Computed values

Compound; Symmetry; System; Functional; Remark; Weakest principal component of the ¹H hyperfine interaction [MHz]; ¹H A-tensor principal component of second-largest magnitude [MHz]; ¹H principal hyperfine coupling constant (largest in magnitude) [MHz]
HfSiO4; I41/amd; B on Si's site next to interstitial H, charge +1, spin 1/2, about C1 symmetry, nucleus: H with 1 O at 0.98 Å and 1 Hf at 2.55 Å, part of the defect, 2.71 Å from the atom with the most spin; HSE; -; -2.89; -3.06; 6.61
InP; -; B-H pair (B_In–Hᵢ), charge 0, spin 1/2, about C3v symmetry, nucleus: H with 1 B at 1.27 Å, part of the defect, 1.94 Å from the atom with the most spin; HSE; this charge is never the stable one; 30.0; 30.0; 102